the intermetallic BaAg2(11-20) surface (No. 191) (12.0 Å thick film) was studied in HSE06, where its density of states within about 0.2 eV of the Fermi level equals 0.312 states/eV per atom.
The (100) surface plane of hafnium nickel zinc nitride (Hf2NiZnN) (No. 129) (11.9 Å thick film) was studied in HSE06, where its density of states within about 0.2 eV of the Fermi level equals 0.357 states/eV per atom.